(110)-oriented monoclinic Ti<sub>2</sub>Ru<sub>5</sub>Al<sub>3</sub> surface (P2/m, monoclinic), 5.5 Å film | DFT-PBEsol | work function: 4.01 eV
(100)-oriented tetragonal LaAu<sub>2</sub>GaSi surface (P4/nmm, tetragonal), 8.7 Å film | BLYP | work function: 3.57 eV
(10-10)-oriented hexagonal La<sub>3</sub>MnGa<sub>3</sub>Ge<sub>2</sub> surface (P-62m, hexagonal), 6.2 Å film | DFT-HSE06 (remark: not the ground state; doubtful) | work function: 2.82 eV
(001)-oriented β-osmium tetraphosphide surface (P-1, triclinic), 4.7 Å film | DFT-r2SCAN (remark: doubtful) | work function: 5.02 eV
YAu2Ga2 (I4/mmm), (100) surface, 4.0 Å film | rMS-RPBEl | work function: 4.31 eV
(101)-oriented tetragonal Hf<sub>4</sub>FeGa surface (P4/mcc, tetragonal), 8.3 Å film | DFT-HSE06 | work function: 3.88 eV
(010)-oriented monoclinic La<sub>3</sub>FeAu surface (C2/m, monoclinic), 5.7 Å film | DFT-r2SCAN | work function: 2.57 eV
(100)-oriented tetragonal LaRhGa<sub>3</sub> surface (I4mm, tetragonal), 6.4 Å film | DFT-PBEsol | work function: 3.96 eV
Y<sub>2</sub>PtTe, thin film exposing the (11-20) face, about 12 Å thick (on the ordered crystal's own axes), with Ni for the outermost Pt | DFT-r2SCAN | work function: 3.27 eV
(100)-oriented monoclinic CaSc<sub>2</sub>Zn<sub>9</sub> surface (C2/m, monoclinic), 12.8 Å film | SG4 | work function: 3.78 eV
(0001)-oriented hexagonal VRh<sub>3</sub> surface (P6<sub>3</sub>/mmc, hexagonal), 6.4 Å film | HSE12 | work function: 4.87 eV
Mg2ScPd2 (P-3m1), (10-11) surface, 12.7 Å film | r²SCAN+SOC | work function: 3.62 eV
(110)-oriented tetragonal V<sub>4</sub>MoMn<sub>5</sub> surface (P4/mmm, tetragonal), 8.1 Å film | HISS | work function: 4.89 eV
MgZrSb, (100) film, about 11 Å thick (on the ordered crystal's own axes), with In for the outermost Mg | DFT (LDA) | work function: 4.20 eV
(100)-oriented tetragonal Rh<sub>4</sub>Pt surface (I4/m, tetragonal), 9.0 Å film | DFT-HSE06 | work function: 4.91 eV
CaLa2Ir, (11-20) film, about 8 Å thick (on the ordered crystal's own axes), with Sr for the outermost Ca | DFT-r2SCAN | work function: 2.76 eV
(100)-oriented tetragonal Pd<sub>5</sub>Au<sub>2</sub>Sb surface (I4/mmm, tetragonal), 4.1 Å film | DFT-PBEsol | work function: 5.05 eV
(100)-oriented tetragonal BaCuSn surface (P4/nmm, tetragonal), 11.7 Å film | DFT-PBEsol | work function: 2.92 eV
(100)-oriented tetragonal In<sub>4</sub>SnTe<sub>5</sub> surface (I4/mmm, tetragonal), 8.8 Å film | optB88-vdW | work function: 4.60 eV
La2Ni2Sn (P4/mbm), (100) surface, 7.5 Å film | DFT-PBEsol | work function: 2.62 eV
rhombohedral iron (Fe) (R-3m, rhombohedral), (0001) surface plane, 7.7 Å film | r²SCAN+SOC (remark: doubtful) | work function: 5.04 eV; vs measured: Fe (α, Im-3m): work function 4.48 eV (Richardson work function, not temperature-corrected, thermionic emission)
LaPt, (110) film, about 13 Å thick, with Gd for the outermost La | HISS | work function: 3.52 eV
Pt<sub>3</sub>Zn<sub>2</sub>, thin film exposing the (0001) face, about 11 Å thick ({111} on the underlying cubic axes), with Ir for the outermost Pt | SCAN+rVV10 | work function: 5.70 eV
trigonal TaFeTe<sub>2</sub> (P3m1, trigonal), 2D sheet, 2 layers | PBEsol+SOC (remark: doubtful) | work function: 4.38 eV